Calculated properties

M-type GdTaO4 (110), 4.8 Å thick film by HSEsol (remark: doubtful: it includes the strain energy of another functional's geometry) -> E_surf 1.17 J/m^2
Ba2Ag3In6 [P31m], neutral In antisite on the Ba site, relative to the pure elements, supercell of 33 atoms by HSE06 (remark: doubtful: it includes the strain energy of another functional's geometry) -> E_f 2.36 eV
K2Ba2Hg2BiSb [P-4m2] by PBEsol (remark: doubtful) -> CBM effective mass 0.19 m_e
BaSrPtGe [R3m], (11-20) surface, 11.0 Å film by mBEEF -> workfunction 2.85 eV
RuPtAl4 (11-20) [R-3m], 8.3 Å thick film by PET-OMAD-S (machine-learned potential) -> E_surf 1.41 J/m^2
MnCo2Sn [Fm-3m], Mg substituting for Co, 1 in 16 by r2SCAN -> electronic density of states near the Fermi level (within about 0.4 eV) 0.447 states/eV per atom, near-EF spin polarization 0.71 %, total magnetization of the cell 43.55 Bohr magnetons, maximum local spin moment 3.567 Bohr magnetons
La3Zn2Sn2 [Immm] by PBEsol -> electronic density of states near the Fermi level (within about 0.4 eV) 0.884 states/eV per atom
BiGaTeO6 [P312], (11-20) surface, 10.4 Å film by HSE06 -> E_surf 1.04 J/m^2
BaMnP (100) [P4/nmm], 7.5 Å thick film by PBEsol -> workfunction 2.92 eV
ZrPdAs [P31m] by HSE03 (remark: doubtful: the average over energy may be far from the value at the Fermi level itself, and can even change the other way) -> electronic density of states near the Fermi level (within about 0.4 eV) 0.531 states/eV per atom
CdBr2 [R-3m], sheet, 1 layer by HSE06+D3 -> computed Eg (direct) 4.546 eV
Mg4HfSnO8 [F-43m], neutral interstitial Li atom, 28-atom supercell by HSE06 (remark: doubtful) -> total magnetization of the cell 0.500 Bohr magnetons, maximum local spin moment 0.131 Bohr magnetons
double perovskite Ca3TeO6, substitutional H on the O site (site 2 of 3), 1-in-24 replacement by r2SCAN+D4 (remark: doubtful: it includes the strain energy of another functional's geometry) -> energy of substitution 4.93 eV
FeCo9 [P-6m2] by MEAM (force field) -> single-crystal elastic constant C44 69.16 GPa, Poisson's ratio from the Hill-averaged bulk and shear moduli 0.317
HfZrGe2O8 [Pm], neutral O vacancy (site 1 of 8), relative to the pure elements, supercell of 24 atoms by rev-vdW-DF2 (remark: doubtful: it includes the strain energy of another functional's geometry) -> E_f 4.77 eV
CaC12 [P6/mmm] by r2SCAN -> electronic density of states near the Fermi level (within about 0.4 eV) 0.177 states/eV per atom
alpha-Ga2O3 [R-3c], Ti substituting for Ga, 1 in 16 by r2SCAN -> cell length a 4.998 angstrom, lattice constant c 13.49 angstrom, average distance from the impurity site to the 6 nearest atoms 2.039 angstrom, change in average atomic volume 0.910 %
Ge4Si3 [Imm2], P substituting for Si (site 6 of 6), 1 in 12 by r2SCAN -> energy of substitution 0.62 eV
CuAl5 [P4/mmm], (101) surface, 5.4 Å film by LDA (remark: doubtful: it includes the strain energy of another functional's geometry) -> E_surf 1.20 J/m^2
CaV3O8 (110) [C2/m], 9.3 Å thick film by r2SCAN -> computed band gap 0.95 eV
Zr2NbTe6 [C2/m], two-dimensional structure, layer count 1 by HSE06+D3(BJ) (remark: doubtful: it includes the strain energy of another functional's geometry) -> heat of formation -0.60 eV/atom
Li5AlS4 [P21/m], Ge substituting for Al, 1 in 4 by PBEsol+D3(BJ) -> total magnetization of the cell 1 Bohr magnetons, maximum local spin moment 0.154 Bohr magnetons
SrCaPI [R3m] by PBEsol -> bulk elastic modulus 34 GPa
CaGa2Sn [Pnma], (001) surface, 11.3 Å film by HSE06 -> computed band gap 0.00 eV
NaHgSe (010) [C2/m], 13.4 Å thick film by r2SCAN -> E_surf 0.25 J/m^2
B2 PtAl [Pm-3m] by PET-OMat-S (machine-learned potential) -> polycrystalline shear modulus in the Voigt-Reuss-Hill approximation 31.22 GPa, modulus of elasticity (Hill average) 88.60 GPa, single-crystal elastic constant C11 191.5 GPa, single-crystal elastic constant C12 176.8 GPa, single-crystal elastic constant C44 72.56 GPa, Poisson's ratio from the Hill-averaged bulk and shear moduli 0.419
TiVO4 [Pmma], (100) surface, 5.7 Å film by r2SCAN+D3(BJ)-ATM -> electronic density of states near the Fermi level (within about 0.2 eV) 0.186 states/eV per atom, near-EF spin polarization 96.31 %
WTaAs3 [C2/m], (100) surface, 5.5 Å film by HSE06 (remark: doubtful: it includes the strain energy of another functional's geometry) -> E_surf 0.71 J/m^2
IrNiAg5 [Cm] by r2SCAN-L -> electronic density of states near the Fermi level (within about 0.4 eV) 0.788 states/eV per atom
LiBaGaP2 (110) [C2/m], 7.6 Å thick film by r2SCAN -> EA 2.82 eV
Ti2TaNi (110) [P4/mmm], 8.4 Å thick film by PBEsol -> electronic density of states near the Fermi level (within about 0.2 eV) 1.273 states/eV per atom
InGaAl6N8 [P3m1] by PET-OMat-S (machine-learned potential) -> polycrystalline shear modulus in the Voigt-Reuss-Hill approximation 106.2 GPa, modulus of elasticity (Hill average) 265.5 GPa, single-crystal elastic constant C11 330.2 GPa, single-crystal elastic constant C12 115.8 GPa, single-crystal elastic constant C13 90.30 GPa, single-crystal elastic constant C33 342.4 GPa